compound	space group	system	theory	result
Y3AgCuAuTe6	P3	temperature: 900, bands: hse06, carriers: holes, doping: 19	AMSET without the carriers' screening of phonons (r²SCAN's bands fitted to HSE06's, with spin-orbit coupling)	μ_h (AMSET, 900 K) 21 cm²/Vs; μ_h (AMSET, 900 K, second-best axis) 20 cm²/Vs; relative contribution of polar optical phonons to hole scattering in the pure crystal at 900 K 97 %; inverse hole lifetime due to polar phonons in the impurity-free crystal at 900 K 176.4 per ps; μ_p from AMSET at 900 K and 10¹⁹ holes/cm³ 20 cm²/Vs; electrical conductivity σ computed with AMSET for 10¹⁹ cm⁻³ hole doping at 900 K 32 S/cm
ZnSnO2	C2/m	-	r2SCAN meta-GGA	lattice thermal conductivity along the a axis at 300 K from the Boltzmann transport equation with r2SCAN 0.84 W/mK; κ_ph(300 K) parallel to b from the Peierls–Boltzmann equation at the r²SCAN level 3.32 W/mK; c-axis lattice thermal conductivity at 300 K from the Boltzmann transport equation with r2SCAN 1.27 W/mK; MFP below which phonons contribute 50% of κ_lat at 300 K (r²SCAN, BTE) 8.7 nm; isotopically pure average lattice thermal conductivity at 300 K (r2SCAN, BTE) 2.05 W/mK; r2SCAN BTE 4ph share of heat-carrying phonon scattering at T = 300 K 23.4 %
V2WO6	P321	-	r²SCAN+U	modulus of rigidity 86 GPa; Young's modulus (Y) 225 GPa
Ca4Ta2O9	P-3c1	-	G0W0 with spin-orbit coupling	calculated band-gap energy 7.0 eV
rutile tin dioxide(210) surface	P4_2/mnm	-	r2SCAN meta-GGA	surface energy γ 1.6 J/m²
WSiTe	P4/nmm	-	r²SCAN+D4	calculated band-gap energy 0.0 eV
RbZn2N2O2F7	C2/m	-	the Bethe-Salpeter equation for an X-ray absorption spectrum (on r²SCAN's bands)	Bethe–Salpeter N 1s photoabsorption cross section at the lowest-energy peak 17.01 Mb
Bi2OF4	R-3m	-	r²SCAN+rVV10	theoretical density 7.49 g/cm^3; energy above the lowest-energy combination of other phases 130 meV/atom; E_coh per atom 3.91 eV/atom
Sr2TiTaO6	Fm-3m	-	r²SCAN+rVV10	total magnetic moment per atom 0.0 μ_B/atom
ordered ZnZr0.9375Ti0.0625N2	P1	-	r²SCAN, for one domain at 0 K	magnitude of the longitudinal piezoelectric coefficient d_33 along c 199.4 pC/N
calcium metatantalate(0001) surface	P-31m	-	r2SCAN meta-GGA	surface energy γ 0.8 J/m²
Ir5Ta9O30	C2	-	r²SCANh	total magnetic moment per atom 0.0 μ_B/atom